DFT results

hexagonal Zr5Ga4 in No. 193
functional: r2SCAN+SOC
electronic DOS in a window of about ±0.4 eV centered on the Fermi energy: 0.843 states/eV per atom

rhombohedral As2SSe2 in No. 166
functional: LDA
calculated widest gap in the density of states around EF: 0.380 eV
calculated energy separation between the highest filled and lowest empty states: 0.380 eV
expt.: As2SSe2 (amorphous): optical gap = 1.94 eV

NaUO4 in R-3m
functional: r2SCAN
electronic DOS in a window of about ±0.4 eV centered on the Fermi energy: 0.384 states/eV per atom

monoclinic Ca4Zn2Cd2As3P in No. 6
functional: PBEsol+D3
remark: doubtful: it includes the strain energy of another functional's geometry
heat of formation: -0.7 eV per atom

monoclinic K3Sb2 in No. 15, (110) face, 12.9 Å film
functional: r2SCAN+rVV10
γ_surf: 0.3 J m-2

Hf4FeSi in P4/mcc, (101) surface, 8.2 Å film
functional: LDA
E_vac − EF: 3.7 eV

monoclinic Pd3RhNi in No. 8
functional: optPBE-vdW
electronic DOS in a window of about ±0.4 eV centered on the Fermi energy: 1.602 states/eV per atom
electron spin polarization in an energy window around EF: -20.89 %
largest single-site spin moment (m_max): 0.855 μB

Heusler FeCo2Ga, Nb substitutional on Fe, 1 in 8
functional: PBEsol+DMFT
maximum dynamically screened moment of a d shell in the paramagnetic state: 2.585 μB
largest instantaneous d-electron local moment: 2.789 μB

monoclinic RbGeF2Cl in No. 11
functional: PET-MAD-S 1.6 (machine-learned potential)
remark: without LO-TO splitting
highest phonon wavenumber at q = 0 (without LO–TO splitting): 551 1/cm

tetragonal SrInP in No. 129, (110) face, 9.1 Å film
functional: PBEsol
γ_surf: 0.4 J m-2

trigonal AlTaC2 in No. 156, Ga substitutional on Al, 1 in 9
functional: OFR2
electronic DOS in a window of about ±0.4 eV centered on the Fermi energy: 0.128 states/eV per atom

orthorhombic AuCu2Zn in No. 25
functional: PBEsol
speed of sound (shear waves, polycrystal): 1.750 km/s
elastic Debye temperature θD: 248.4 K

tetragonal Mg5GaSn in No. 123, Zn substitutional on Ga, 1 in 8
functional: r2SCAN+SOC
substitutional energy: 0.3 eV

rhombohedral NdAlH6 in No. 166, (11-20) face, 6.3 Å film
functional: PET-OMat-S (machine-learned potential)
γ_surf: 0.4 J m-2

CsCl-type YZn, Al substitutional on Zn, 1 in 16
functional: PBEsol
substitutional energy: -0.2 eV

monoclinic ordered Cs0.4Li0.6I in No. 12
functional: HSE06
mean atomic volume: 40 Å³ per atom

cubic Cs2UI6 in No. 225
functional: HSE06
remark: doubtful: it includes the strain energy of another functional's geometry
heat of formation: -1.5 eV per atom

tetragonal ordered Rb2S0.5Se0.5 in No. 123, (101) face, 18.0 Å film
functional: MS0
calculated energy band gap: 2.2 eV

hexagonal CeSn in No. 194, (10-10) face, 3.8 Å film
functional: r2SCAN
remark: doubtful
electronic DOS in a window of about ±0.2 eV centered on the Fermi energy: 1.696 states/eV per atom

monoclinic VSn2S4Se2 in No. 12
functional: PBEsol+DMFT
remark: doubtful: the cells may differ in a second way, such as a distortion that only some of them made, so their differences needn't come from the stated change
calculated energy band gap: 0.0 eV

Rb2PdO2 in Cmc21, (010) surface, 22.3 Å film
functional: WC
electron affinity: 0.5 eV

Zr6AlAs2, thin (10-10)-oriented layer, about 13 Å thick (on the ordered crystal's own axes)
functional: HSE06
electronic DOS in a window of about ±0.2 eV centered on the Fermi energy: 0.588 states/eV per atom

tetragonal HfGaAl2 in No. 139, neutral Hf vacancy, 36-atom cell, from the pure elements
functional: PBEsol
defect formation energy: 3.0 eV

L12 AuCu3, Re substitutional on Au, 1 in 8
functional: r2SCAN+SOC
substitutional energy: 2.0 eV

orthorhombic Ag2SnTe3 in No. 36
functional: PET-OMat-S (machine-learned potential)
mean atomic volume: 35 Å³ per atom

orthorhombic LaIrZn in No. 62, (001) face, 12.3 Å film
functional: HSE03
remark: doubtful: it includes the strain energy of another functional's geometry
γ_surf: 1.1 J m-2

triclinic Ga7BAs4Sb4 in No. 1, neutral Ga vacancy (site 1 of 7), 32-atom cell, from the pure elements
functional: MACE-MPA-0 (machine-learned potential)
defect formation energy: 1.0 eV

monoclinic In5GaP3As3 in No. 8
functional: r2SCAN
a-axis lattice constant: 13.92 angstrom
cell length b: 4.194 angstrom
lattice parameter c: 11.87 angstrom

rhombohedral SbAt3 in No. 148
functional: optB88-vdW
bulk elastic modulus: 12 GPa

orthorhombic K4Ag2SbBi in No. 38
functional: SevenNet-l3i5 (machine-learned potential)
GH: 6.90 GPa
E_VRH: 18.04 GPa
maximum zone-centre vibrational frequency of the computational cell: 181.8 1/cm
VRH Poisson's ratio: 0.307
longitudinal sound velocity vl (polycrystalline): 2.479 km/s
speed of sound (shear waves, polycrystal): 1.309 km/s

orthorhombic Cs2AgCl in No. 63, (001) face, 4.9 Å film
functional: PBEsol
calculated energy band gap: 0.6 eV

tetragonal HfTiNi2Ge4 in No. 99
functional: r2SCAN
electronic DOS in a window of about ±0.4 eV centered on the Fermi energy: 0.639 states/eV per atom